When rhombohedral NiSnAs₂ (space group #160) is calculated with PBE, the density of states within about 0.2 eV of the Fermi level is 0.629 states/eV per atom and the mean Fermi velocity is 5.135 10⁵ m/s.

We ran LDA on orthorhombic Ta₂NbC₃ (space group #71) and found that its density of states within about 0.2 eV of the Fermi level is 0.326 states/eV per atom.

When the (110) surface of cubic PaSO (space group #216) (10.5 Å slab) is calculated with optB86b-vdW, the density of states within about 0.2 eV of the Fermi level is 2.044 states/eV per atom.

When the (001) surface of CrB-type ZrNi (12.2 Å slab) is calculated with PBE, the density of states within about 0.2 eV of the Fermi level is 0.884 states/eV per atom.

When the (110) surface of Au (space group Fm-3m) (17.2 Å film) is calculated with LDA, the density of states within about 0.2 eV of the Fermi level is 0.300 states/eV per atom.

When the (112̄0) surface of δ-tungsten mononitride (space group #187) (10.0 Å slab) is calculated with LDA, the density of states within about 0.2 eV of the Fermi level is 0.463 states/eV per atom.

We ran PBE on the (010) surface of orthorhombic PtNiGeSi (space group #26) (17.7 Å slab) and found that its density of states within about 0.2 eV of the Fermi level is 0.409 states/eV per atom.

When a 2D sheet of orthorhombic TiSnSe₄ (space group #31) (4L) is calculated with rev-vdW-DF2, the density of states within about 0.2 eV of the Fermi level is 0.327 states/eV per atom.

When the (110) surface of Cd2SSe (space group P4/mmm) (11.1 Å film) is calculated with LDA (remark: doubtful), the density of states within about 0.2 eV of the Fermi level is 0.142 states/eV per atom.

When the (101) surface of TiSb2 (space group I4/mcm) (8.7 Å film) is calculated with r2SCAN+SOC, the density of states within about 0.2 eV of the Fermi level is 0.592 states/eV per atom.

We ran PBEsol on CoCu2 (space group I4/mmm) and found that its density of states within about 0.2 eV of the Fermi level is 0.824 states/eV per atom, its mean Fermi velocity is 3.544 10⁵ m/s, its spin polarisation near the Fermi level is -61.65 % and its largest spin moment on one atom is 1.575 μB.

We ran PBEsol on the (001) surface of monoclinic CoNi₄ (space group #12) (5.2 Å slab) and found that its density of states within about 0.2 eV of the Fermi level is 1.542 states/eV per atom, its spin polarisation near the Fermi level is -76.61 % and its largest spin moment on one atom is 1.688 μB.

We ran PBEsol on the (10-10) surface of Mo2Ni3P (space group P63/mmc) (4.1 Å film) and found that its density of states within about 0.2 eV of the Fermi level is 1.233 states/eV per atom.

We ran LDA (VWN) on rhombohedral ferrous chloride (space group #166) and found that its density of states within about 0.2 eV of the Fermi level is 0.833 states/eV per atom, its mean Fermi velocity is 1.376 10⁵ m/s, its spin polarisation near the Fermi level is -100 % and its largest spin moment on one atom is 3.491 μB. In experiments on it, the ordered moment is 4.4 μB (hexagonal, for Fe, neutron diffraction).

We ran LDA on the (110) surface of orthorhombic TiVGe₂Si₂ (space group #22) (6.2 Å slab) and found that its density of states within about 0.2 eV of the Fermi level is 0.619 states/eV per atom.

When the (010) surface of orthorhombic IrNiSi₂ (space group #26) (12.0 Å slab) is calculated with PBE, the density of states within about 0.2 eV of the Fermi level is 0.359 states/eV per atom.